r2SCAN with half a core hole gives an O atom (of a hydroxyl; neighbours Ga at 1.86 Å (which has 4 O), Ga at 2.04 Å (5 O); H at 1.007 Å; 1.01 Å from the defect) at interstitial H (charge +1; as a hydroxyl; nearest metals Ga at 2.3 Å, Ga at 2.5 Å, Zn at 2.6 Å, Ga at 2.6 Å and Zn at 3.1 Å) in amorphous Ga-Zn-O with Ga:Zn = 5:1 (spectrum broadened by 1 eV, photon energies calibrated using the experimental ZnO peak) (remark: such values missed their lab check; a learned potential made the glass) a leading-edge position of the O K-edge XAS at σ_abs = 0.25 Mb of 533.44 eV, a center of gravity of the O K-edge absorption from 528 to 548 eV of 540.80 eV, a location of the 1st of 3 maxima in the O K-edge absorption cross-section of 534.8 eV, an energy of the 2nd of 3 peaks in the O K-edge XANES of 541.4 eV and an energy of the 3rd of 3 absorption maxima at the oxygen K edge of 544.8 eV. one-shot HSE06 on r2SCAN+rVV10 orbitals and geometries predicts that a free-standing (011) slab of nonpolar orthorhombic (Pbcn) Hf0.5Zr0.5O2 with 8 cation layers (Miller indices referred to a 4.9 × 5.7 × 5.2 Å cell, alternating Hf and Zr planes, 2 H2O adsorbed per 38 Å² cell on each surface) (remark: not checked against measurements; it may have no barrier to the lower form; only metastable) has an energy with respect to the bulk monoclinic (P21/c) phase and isolated H2O at 0 K of 193.1 meV per cation. optB88-vdW on rev-vdW-DF2 geometries predicts that an ordered monolayer of the carboxylic acid C7H5F9O2 (R-COOH → RCOO* + ½ H2, R = 1H,1H,2H,2H-perfluorohexyl) on clean rhodium (111) surface (Γ = 3.22 molecules nm⁻², 2/cell) (remark: this kind of calculation missed its lab check; such changes were mostly too negative; noisy by about 0.05 eV) has a WF shift vs. uncoated substrate of 0.59 eV. ωB97M-V//r2SCAN+rVV10 predicts that the reaction GeH3SiH3(g) + H* → SiH3* + GeH4(g) (exchange with a surface group; the molecule's Si atom gives one of its own H atoms to the leaving group, and takes the surface's) at a surface Ge atom on H/Ge(001)-(2×1) (2.56 nm² surface cell) (remark: not checked against measurements) has a ΔE_ads before reaction (negative if bound) of -0.51 eV, a ΔE_rxn from the separated reactants to the separated products of -0.30 eV, a product-complex energy relative to the separated reactants (products adsorbed, not yet desorbed) of -0.54 eV and an energy required to desorb the gaseous product of 0.24 eV. HSE06 predicts that a regular C-O bond adjacent to the SiO2/4H-SiC(1-100) interface (0.4 Å into the amorphous SiO2 from interface 1, total charge 0, reaction: C-O + H2O → C-OH + H-O) (remark: one path at one site in one model; may include a change elsewhere in the stack; more than one step, with one saddle converged; the reactants have a lower arrangement; not checked against measurements) has an energy barrier from the initial state to the transition state of 2.10 eV. HISS predicts that a Si dangling bond (backed by three N) with P in place of the Si near the interface of SiO2 on Si3N4 (model 2) (2.3 Å into the a-Si3N4 from interface 1) (remark: one site in one model; a metastable level in HSE06; its depth differs with its charge; the same calculation in HSE06 missed its lab check) has an ε(0/-1) − E_VBM, a-Si3N4 of 4.05 eV. HSE06 predicts that an extra Al atom on the surface of free-standing puckered monolayer SnS (remark: such sites, shapes and spins missed their lab check) has a total spin magnetization for charge state +2 of 1 Bohr magnetons, a nearest-neighbour Al–S distance in charge state +2 of 2.29 Å, a perpendicular height of the Al atom above the sheet's outermost atomic plane for q = +2 of 0.84 Å, a Bader partial charge on the Al atom, cell charge +2 of 1.53 e, a total spin magnetization for charge state +1 of 0.0 Bohr magnetons and a nearest-neighbour Al–S distance in charge state +1 of 2.59 Å. rev-vdW-DF2//r2SCAN+rVV10 predicts that the reaction WF6 → WF5* + F* (dissociative adsorption) on bare Al(111) (1.10 nm² cell) (remark: r2SCAN+rVV10 missed its lab check on barriers; a higher saddle may lie on the way; the saddle covers only a later part of the step) has a transition-state energy relative to the adsorbed state of -0.05 eV, a ΔE‡ measured from the infinitely separated reactants of -1.29 eV and an overall activation energy, largest rise from any state to a later one of 0.00 eV. ωB97M-V/SMD//B3LYP-D4 predicts that the fourth transition state in the aqueous cleavage of the Ge-Ge bond of Ge(OGeH3)3-GeH3 (a cluster model of germanium under its native oxide) by F⁻ (3 further explicit waters, etchant at 1 mol/L, associative path; at this point: H transfer) has a q_IAO(central Ge) of 1.71 e and an IAO charge on the leaving Ge of -0.14 e. rev-vdW-DF2 gives atomic S on the Al-terminated γ-TiAl(110) surface (indices of the four-atom cell, 1.5 S atoms/nm², most stable site) (remark: this method missed its lab check on pure metals) a sulfur chemisorption energy (gas reference: H2S minus H2, exothermic negative) of -2.30 eV. HSE06 on r2SCAN geometries predicts that substitutional Be on the Si site at the Si-core 90° Shockley partial in the basal plane of SiC [P6_3mc] (4H polytype, Burgers vector 1/3⟨1-100⟩, line along ⟨11-20⟩, glide plane (0001), core structure: glide set, with the double-period reconstruction, one defect per 12.3 Å of line) (remark: not checked against measurements) has a most stable charge state at the dislocation core with the Fermi level at mid-gap of 0.00 e, a most stable charge state in the bulk with the Fermi level at mid-gap of -2 e, an ε(+2/+1) − E_VBM,bulk at the core of 0.85 eV, an ε(+1/0) − E_VBM,bulk at the core of 0.85 eV, an ε(0/-1) − E_VBM,bulk at the core of 2.25 eV and an ε(-1/-2) − E_VBM,bulk at the core of 2.69 eV. HSE06 gives substitutional N on the O site adjacent to substitutional Cl on the O site in monoclinic ZrO2 (charge +1, spin 1/2, on the O site with 3 Zr at a mean 2.09 Å and the O site with 3 Zr at a mean 2.09 Å, about C1 symmetry, nucleus: Zr with 5 O at 2.04 to 2.24 Å, 1 N at 2.16 Å and 1 Cl at 2.63 Å, 2.16 Å from the atom with the most spin) (remark: this charge is never the stable one; the sign means little, as η is near 1) a ⁹¹Zr quadrupole coupling constant CQ of -37.3 MHz and a η of 0.91. r2SCAN+rVV10//rev-vdW-DF2 predicts that the reaction Al(iPr-amd)* → Al* + iPr-amd* on Al-terminated NiAl(100) (iPr-amd: N,N'-diisopropylacetamidinate) (remark: this method puts whole depositions too far uphill) has a reaction energy relative to isolated adsorbed species, without coadsorbate interactions of -0.70 eV. RPBE gives C replacing Si at the N-terminated wurtzite AlN(000-1)/C54 TiSi2(001) coincidence interface (one solute per 0.79 nm² of interface, 4:9 surface-cell match, rotation angle 0.1°, AlN under 2.5% and 1.9% in-plane strain, a shortest, c longest) (remark: the same calculation in r2SCAN missed its lab check; an idealized interface, with no sites tried inside the AlN; a lower, rearranged form isn't counted; the conductor would break within itself first; the fracture surfaces are metastable) an effect of solute on work of separation, per solute atom, Rice-Wang (positive = cohesion-enhancing, negative = embrittling), TiSi2-side fracture surface carrying the solute of -0.70 eV. dielectric-dependent range-separated hybrid r2SCAN gives C on Se's site beside C on Se's site across the layer in free-standing monolayer 2H-WSe2 (remark: such values missed their lab check) a trap level Et − Ev (0/-) of 1.08 eV, a trap depth Ec − Et (0/-) of 1.50 eV, a (0/-1) charge transition level relative to the vacuum level of -4.69 eV, a trap level Et − Ev (-/2-) of 2.09 eV, a trap depth Ec − Et (-/2-) of 0.48 eV and a (-1/-2) charge transition level relative to the vacuum level of -3.67 eV. rev-vdW-DF2 predicts that the band of the bend of OH bonded to Si (mixed with the Si-O stretch of OH bonded to Si; motion of the slab's own bonds; the lower in wavenumber of 2 such; one mode per cell) at the reacting site after the step O-H* + Si(nPr)(OMe)3 → O-Si(OMe)3* + C3H8 on amorphous SiO2 with 4.1 OH per nm² (1.5 nm² cell) (remark: such values missed their lab check in r2SCAN+rVV10; one small patch, and a learned potential made the glass; the product may have lower forms) has a band position (harmonic approximation) of 1049 cm⁻¹. HSE06 predicts that N on O's site next to N on O's site in monoclinic HfO2 [P21/c] (on the O site with 3 Hf neighbours at a mean 2.08 Å and the O site with 3 Hf neighbours at a mean 2.08 Å, net spin 1 μB at charge +3 and 2 μB at charge +2, in a metastable form at charge +2) (remark: it has rearranged away from the named sites; such barriers missed their lab check, and real ones can be far lower) has an Eb,n (classical, CC diagram, q = +3 before capture) of 1.22 eV and a Marcus barrier height for electron trapping at the defect with charge +3 of 0.64 eV. RPBE//rev-vdW-DF2 gives decomposition of Si3H8* to SiH3SiHSiH3* + H* on Co/Si-terminated CoSi(100) preloaded with 1.9 (EtCp)/nm² (surface cell area 1.56 nm²) (remark: it may split as it lands; the barrier may be too high, as the path starts above the reactants' lowest state) an intrinsic activation energy of the surface step, from the adsorbed reactant of 0.60 eV. PBEsol ΔSCF on r2SCAN geometries gives a Ti atom (bonded to 5 N at 2.03 to 2.14 Å and 1 O at 2.21 Å; bonded to the added O; 4.2 Å into the electrode from the electrode's outer plane) at O on N's site (4.2 Å into the electrode from the electrode's outer plane) in a stack of TiN(001)/a-Al2O3/TiN(001) MIM structure (remark: atoms' shifts narrowly missed their lab check; one small model of the interface; the stack has a lower, rebuilt form) a defect-induced shift in the Ti 2p binding energy of the same atom of -0.02 eV, an initial-state term of ΔEB(Ti 2p) relative to the same atom in the defect-free model of 0.04 eV and a final-state term of ΔEB(Ti 2p) relative to the same atom in the defect-free model of -0.06 eV. HSE06 ΔSCF on r2SCAN geometries predicts that In on Sn's site next to Y on Sn's site in α-SnO [P4/nmm] (charge 0, atom: O with 3 Sn at 2.20 to 2.21 Å and 1 In at 2.34 Å, 2.3 Å from the defect) (remark: such values missed their lab check) has an O 1s binding energy shift with respect to the pristine bulk of -0.14 eV. r2SCAN+rVV10 gives Hf(OiPr)4 adsorbed on Si0.5Ge0.5(100)-(2×1), with one H on each dimer atom (coverage 0.41 per nm², intact) (remark: not checked against measurements; one random arrangement of the alloy; counts from the monomer, though the vapour can be largely dimers; at best metastable, as a reacted form is lower in r2SCAN+rVV10) a binding energy to the surface (negative if bound) of -0.79 eV. r2SCAN predicts that an additional atom of aluminum in Nb2N [P-31m] (occupying a N site after displacing its N atom) has a net Bader charge of aluminum of 0.48 e, an Al site moment, m(Al) of 0 Bohr magnetons, a V_rel of 18.3 Å^3, a shortest Al-Nb interatomic distance of 2.38 Å and a shortest Al-N interatomic distance of 2.82 Å. r2SCAN predicts that the 14 non-hydroxyl O atoms (those within 4 Å of the defect) at interstitial H (charge +1; as a hydroxyl; nearest metals Ga at 2.5 Å, Ga at 2.5 Å, Ga at 2.7 Å, Ga at 2.9 Å and Ga at 3.1 Å) in Ga2O3 (amorphous) (remark: not checked against measurements; a learned potential made the glass; without the cell's charged background, about 0.2 eV higher per unit of positive charge) has an initial-state contribution to the mean oxygen 1s binding-energy shift from the same atoms in the absence of the defect of 0.21 eV. optB88-vdW//rev-vdW-DF2 gives SiBr3N(CH3)2* on Si-terminated HfSi(210) (cell axes b < c < a) (remark: the same calculation in rev-vdW-DF2 missed its lab check on binding energies) a harmonic Gibbs free energy of adsorption at 10 Pa and 200 °C of 0.16 eV, a harmonic Gibbs free energy of adsorption at 10 Pa and 300 °C of 0.44 eV and a harmonic Gibbs free energy of adsorption at 10 Pa and 400 °C of 0.72 eV.